Crystal  Symmetry  Method  Isochoric specific heat at 298 K [J/(g K)]
monoclinic C₄H₆Mn₂O₆  P2₁/c, monoclinic  r²SCAN+U+rVV10  0.877